First-principles data

Task: estimate the WC+SOC result for the Mo3 Ti1 (010) surface in Cmmm (film thickness 11.2 Å).
Answer: mean density of states in a window of roughly ±0.2 eV centred on E_F 1.065 states/eV per atom

Task: estimate the r2SCAN meta-GGA result for Cu3 In2 in P-3m1.
Answer: mean density of states in a window of roughly ±0.2 eV centred on E_F 0.233 states/eV per atom